Q: What does LDA give for Na5NiSO2 in P4/mmm?
A: The spin polarisation near the Fermi level is -100 % and the largest spin moment on one atom is 0.753 μB.

Q: What does r²SCAN+rVV10 give for Fe2CoNi in P4/mmm (remark: doubtful)?
A: The spin polarisation near the Fermi level is -72.47 %.

Q: What does PBEsol give for Mo4GaSe8 in F-43m (-1.6% biaxial strain in the (001) plane) (remark: doubtful: the smearing may have much effect on the result)?
A: The spin polarisation near the Fermi level is -18.10 % and the largest spin moment on one atom is 0.150 μB.

Q: What does PBEsol give for CdNi3O4 in Pm-3m?
A: The spin polarisation near the Fermi level is -21.30 % and the largest spin moment on one atom is 1.469 μB.

Task: estimate the PBE result for Ba2TiRuO6 in P4/mmm (on the lattice of Sr2TiRuO6) (remark: doubtful).
Answer: spin polarisation near the Fermi level 15.97 % and largest spin moment on one atom 0.278 μB

Task: estimate the r²SCAN+rVV10 result for MnSc2S4Cl2 in I4/mmm, no. 139 (remark: doubtful: the average over energy may be far from the value at the Fermi level itself, and can even change the other way).
Answer: spin polarisation near the Fermi level 98.45 %

Q: What does r2SCAN give for TmSb in Fm-3m?
A: The spin polarisation near the Fermi level is -86.78 % and the largest spin moment on one atom is 1.552 μB.

Q: What does PBEsol give for Li4MnCo3O8 in R-3m (-3% biaxial strain in the (0001) plane, other dimensions held) (remark: doubtful: the average over energy may be far from the value at the Fermi level itself, and can even change the other way)?
A: The spin polarisation near the Fermi level is -67.25 %.